DFT results

AlLiNa₂F₆ (space group P2₁/c) | r²SCAN | mean on site force constant (Na): 53 N/m | mean on site force constant (Li): 52 N/m | mean on site force constant (Al): 416 N/m | mean on site force constant (F): 133 N/m
rubidium tetrabromoaurate(III) (RbAuBr₄) (space group P2₁/c), holes | r²SCAN + spin-orbit coupling (remark: The undoped crystal's own electrons and holes change the coefficient by 10 μV/K or more up to 10¹⁸ per cm³ at 900 K, and the second set's often at heavier doping and lower temperature too. Those values hang on the gap, and on giving electrons and holes the same relaxation time. r2SCAN usually makes a gap too narrow. HSE06 gives these bands a gap of 2.38 eV; The holes are so heavy that they may hop rather than move in bands, which the calculation assumes) | Seebeck coefficient at 600 K (doping 1e+18 per cm³): 810 μV/K | Seebeck coefficient at 600 K (doping 1e+19 per cm³): 612 μV/K | Seebeck coefficient at 600 K (doping 1e+20 per cm³): 414 μV/K | Seebeck coefficient at 600 K (doping 1e+21 per cm³): 217 μV/K
Sr5Sb3F (space group I4/mcm), holes | HSE06 + spin-orbit coupling | highest power factor over relaxation time (with a coefficient of at least 100 microvolt per K, 600 K): 9.1 ×10¹⁰ W/(m K² s)
MnSrPF (space group P4/nmm), at 300 K | r²SCAN | lattice thermal conductivity (a): 10 W/(m K) | lattice thermal conductivity (b): 10 W/(m K) | lattice thermal conductivity (c): 5.2 W/(m K)
CdAg₂O₄ (space group I4₁/a), conduction electrons | HSE06 + spin-orbit coupling | Seebeck coefficient at 600 K (doping 1e+18 per cm³): -657 μV/K | Seebeck coefficient at 600 K (doping 1e+19 per cm³): -459 μV/K | Seebeck coefficient at 600 K (doping 1e+20 per cm³): -264 μV/K | Seebeck coefficient at 600 K (doping 1e+21 per cm³): -100 μV/K
BiInTe2 (space group R3m), holes | HSE06 + spin-orbit coupling | Seebeck coefficient at 900 K (doping 1e+18 per cm³): 14 μV/K | Seebeck coefficient at 900 K (doping 1e+19 per cm³): 24 μV/K | Seebeck coefficient at 900 K (doping 1e+20 per cm³): 97 μV/K | Seebeck coefficient at 900 K (doping 1e+21 per cm³): 88 μV/K
ZnFeC₂O₆ (space group P-1) | r²SCAN+U and HSE06 | static dielectric constant: 8.5
RbPtS₂O₈ (space group P-1), at 600 K | r²SCAN | lattice thermal conductivity: 0.91 W/(m K) | isotopically pure lattice thermal conductivity: 0.91 W/(m K) | lattice thermal conductivity in 100 nm grains: 0.87 W/(m K) | lattice thermal diffusivity: 0.37 mm²/s | isochoric heat capacity: 2.42 MJ/(m³ K) | heat capacity weighted anharmonic linewidth percent of frequency: 7.9